Calculated properties

When GePtTi in P4/nmm is calculated with PET-OMat-S (machine-learned potential), the relative energy E_rel (reference: F-43m ordering) is 305.4 meV atom⁻¹.
We ran MACE-MPA-0 (machine-learned potential) on CoGaMnTi in F-43m (remark: without LO-TO splitting) and found that its ω_max(Γ) is 248 1/cm.
We ran PET-OMat-S (machine-learned potential) on Fe₇Ir in P4/mmm (remark: without LO-TO splitting) and found that its ω_max(Γ) is 290 1/cm.
We ran DFT (r2SCAN) on In₂Pt₄Sb₂Ti₃Zr in C2 and found that its cell volume per atom is 20 Å³ per atom.
When Bi₈Te₃ in R-3m is calculated with DFT (r2SCAN), the formation enthalpy is -0.1 eV/atom.
We ran DFT (PBEsol) on HfInZr₆ in Amm2 (-0.8% uniaxial strain along [001]) and found that its electronic density of states near the Fermi level (within about 0.4 eV) is 1.212 states/eV per atom, its energy difference ΔE with respect to the unstrained lattice is 0.371 meV atom⁻¹ and its applied uniaxial stress (σ > 0 for tension) is -0.832 GPa.
We ran OFR2 on Y3Ni4Ge4 in Immm (remark: doubtful: it includes the strain energy of another functional's geometry) and found that its formation enthalpy is -0.8 eV/atom.
When PdGeTe3 in C2/m is calculated with MVS, the median optical excitation energy is 2.882 eV.